Calculated properties

Na2SrNp2O7 (sodium strontium neptunium oxide) (I4/mmm, tetragonal) by r²SCAN shifted to the HSE06 gap => long-wavelength refractive index 1.98, optical dielectric constant 3.93, index of refraction at 589 nm 2.06, double refraction at long wavelengths 0.034, birefringence (λ = 589 nm) 0.063, direct-transition absorption onset at α = 1 × 10⁴ cm⁻¹ 2.99 eV
(NH4)2Cd3(SO4)3(OH)2·2H2O (Cmc21) by r²SCAN+rVV10 shifted to the HSE06 gap => long-wavelength refractive index 1.62, optical dielectric constant 2.61, index of refraction at 589 nm 1.63, double refraction at long wavelengths 0.012, birefringence (λ = 589 nm) 0.012, V-number 69
Cs2SiTeSeS (C2/m, monoclinic) by r²SCAN+rVV10 shifted to the HSE06 gap => long-wavelength refractive index 2.04, optical dielectric constant 4.16, index of refraction at 589 nm 2.13, double refraction at long wavelengths 0.203, birefringence (λ = 589 nm) 0.270, V-number 15
DyK3As2S8 (C2/c, monoclinic) by r²SCAN+rVV10 shifted to the HSE06 gap => long-wavelength refractive index 2.12, optical dielectric constant 4.48, index of refraction at 589 nm 2.21, double refraction at long wavelengths 0.109, birefringence (λ = 589 nm) 0.143, V-number 15
PbFCl-type BaHCl by r²SCAN shifted to the HSE06 gap => long-wavelength refractive index 1.83, optical dielectric constant 3.34, index of refraction at 589 nm 1.86, double refraction at long wavelengths 0.004, birefringence (λ = 589 nm) 0.002, V-number 33
Li2NbO3 (lithium niobium oxide) (C2/m, monoclinic) by r²SCAN shifted to the HSE06 gap => long-wavelength refractive index 2.26, optical dielectric constant 5.12, index of refraction at 589 nm 2.90, double refraction at long wavelengths 0.573, birefringence (λ = 589 nm) 1.634, direct-transition absorption onset at α = 1 × 10⁴ cm⁻¹ 2.12 eV
Na4TlCl5 (sodium thallium chloride) (Immm, orthorhombic) by r²SCAN+rVV10 shifted to the HSE06 gap => long-wavelength refractive index 1.74, optical dielectric constant 3.04, index of refraction at 589 nm 1.78, double refraction at long wavelengths 0.055, birefringence (λ = 589 nm) 0.067, V-number 25
CuIn5Te8 (C2) by r²SCAN+rVV10 shifted to the HSE06 gap => long-wavelength refractive index 3.08, optical dielectric constant 9.50, index of refraction at 589 nm 3.85, double refraction at long wavelengths 0.073, birefringence (λ = 589 nm) 0.080, direct-transition absorption onset at α = 1 × 10⁴ cm⁻¹ 1.53 eV
NaLiNpSe3 (sodium lithium neptunium selenide) (P21/m, monoclinic) by r²SCAN+rVV10 shifted to the HSE06 gap => long-wavelength refractive index 2.50, optical dielectric constant 6.23, index of refraction at 589 nm 3.04, double refraction at long wavelengths 0.221, birefringence (λ = 589 nm) 0.523, direct-transition absorption onset at α = 1 × 10⁴ cm⁻¹ 2.09 eV
AgHg3Cl8 (silver mercury chloride) (P-1, triclinic) by r²SCAN+rVV10 shifted to the HSE06 gap => long-wavelength refractive index 2.10, optical dielectric constant 4.39, index of refraction at 589 nm 2.17, double refraction at long wavelengths 0.381, birefringence (λ = 589 nm) 0.366, direct-transition absorption onset at α = 1 × 10⁴ cm⁻¹ 1.69 eV
LiFeF6 (lithium iron fluoride) (P42nm, tetragonal) by r²SCAN+U shifted to the HSE06 gap => long-wavelength refractive index 1.82, optical dielectric constant 3.33, index of refraction at 589 nm 1.91, double refraction at long wavelengths 0.025, birefringence (λ = 589 nm) 0.028, V-number 13
BeCu2GeTe4 (I-4, tetragonal) by r²SCAN+rVV10 shifted to the HSE06 gap => long-wavelength refractive index 3.47, optical dielectric constant 12.0, index of refraction at 589 nm 2.94, double refraction at long wavelengths 0.018, birefringence (λ = 589 nm) 0.084, direct-transition absorption onset at α = 1 × 10⁴ cm⁻¹ 1.08 eV
Zn2MnTe3 (P3m1) by r²SCAN+rVV10 shifted to the HSE06 gap => long-wavelength refractive index 2.67, optical dielectric constant 7.14, index of refraction at 589 nm 2.95, double refraction at long wavelengths 0.025, birefringence (λ = 589 nm) 0.044, direct-transition absorption onset at α = 1 × 10⁴ cm⁻¹ 2.48 eV
InSn4As5 (indium tin arsenide) (R3m, rhombohedral) by r²SCAN+rVV10 shifted to the HSE06 gap => long-wavelength refractive index 3.42, optical dielectric constant 11.7, index of refraction at 589 nm 3.73, double refraction at long wavelengths 0.144, birefringence (λ = 589 nm) 0.415, direct-transition absorption onset at α = 1 × 10⁴ cm⁻¹ 1.08 eV
C6H8N2S4 (P21/c, monoclinic) by r²SCAN+rVV10 shifted to the HSE06 gap => long-wavelength refractive index 1.96, optical dielectric constant 3.85, index of refraction at 589 nm 2.05, double refraction at long wavelengths 0.206, birefringence (λ = 589 nm) 0.268, V-number 14
Fr3IF2 (Immm, orthorhombic) by r²SCAN+rVV10 shifted to the HSE06 gap => long-wavelength refractive index 1.68, optical dielectric constant 2.81, index of refraction at 589 nm 1.70, double refraction at long wavelengths 0.017, birefringence (λ = 589 nm) 0.020, V-number 35
Cs3Al2As3 (cesium aluminum arsenide) (P21/m, monoclinic) by r²SCAN+rVV10 shifted to the HSE06 gap => long-wavelength refractive index 2.61, optical dielectric constant 6.79, index of refraction at 589 nm 2.98, double refraction at long wavelengths 0.130, birefringence (λ = 589 nm) 0.299, direct-transition absorption onset at α = 1 × 10⁴ cm⁻¹ 2.04 eV
ordered Sr0.5Ca0.5As (P-62m, hexagonal) by r²SCAN+rVV10 shifted to the HSE06 gap => long-wavelength refractive index 2.78, optical dielectric constant 7.71, index of refraction at 589 nm 3.32, double refraction at long wavelengths 0.743, birefringence (λ = 589 nm) 1.354, direct-transition absorption onset at α = 1 × 10⁴ cm⁻¹ 2.03 eV
C16H18ClNO3 (P-1) by r²SCAN+rVV10 shifted to the HSE06 gap => long-wavelength refractive index 1.92, optical dielectric constant 3.70, index of refraction at 589 nm 2.63, double refraction at long wavelengths 0.776, birefringence (λ = 589 nm) 2.143, direct-transition absorption onset at α = 1 × 10⁴ cm⁻¹ 2.20 eV
K3OsBr2F6 (C2/m) by r²SCAN shifted to the HSE06 gap => long-wavelength refractive index 1.55, optical dielectric constant 2.39, index of refraction at 589 nm 1.61, double refraction at long wavelengths 0.014, birefringence (λ = 589 nm) 0.061, direct-transition absorption onset at α = 1 × 10⁴ cm⁻¹ 2.18 eV
RbCdAuS2 (rubidium cadmium gold sulfide) (Pcca, orthorhombic) by r²SCAN+rVV10 shifted to the HSE06 gap => long-wavelength refractive index 2.24, optical dielectric constant 5.00, index of refraction at 589 nm 2.34, double refraction at long wavelengths 0.037, birefringence (λ = 589 nm) 0.036, V-number 15
ordered WTe1.5Se0.5 (P-6m2, hexagonal) by r²SCAN+rVV10 shifted to the HSE06 gap => long-wavelength refractive index 3.76, optical dielectric constant 14.1, index of refraction at 589 nm 4.30, double refraction at long wavelengths 0.755, birefringence (λ = 589 nm) 0.830, direct-transition absorption onset at α = 1 × 10⁴ cm⁻¹ 1.39 eV
P2Se (Cm) by r²SCAN+rVV10 shifted to the HSE06 gap => long-wavelength refractive index 2.82, optical dielectric constant 7.97, index of refraction at 589 nm 3.16, double refraction at long wavelengths 0.553, birefringence (λ = 589 nm) 0.627, direct-transition absorption onset at α = 1 × 10⁴ cm⁻¹ 1.85 eV
In2Si2O7 (Fd-3m) by r²SCAN shifted to the HSE06 gap => long-wavelength refractive index 1.90, optical dielectric constant 3.62, index of refraction at 589 nm 1.93, V-number 50, direct-transition absorption onset at α = 1 × 10⁴ cm⁻¹ 4.79 eV, theoretical absorption onset relative to the band gap 1.08 eV